Simulation summary

- abstraction TS for ZrF4(g) + SiCl3(g) → ZrF3(g) + SiCl3F(g), on the doublet surface: ωB97X-D3(BJ) net spin population (α − β) on the first reactant moiety 0.09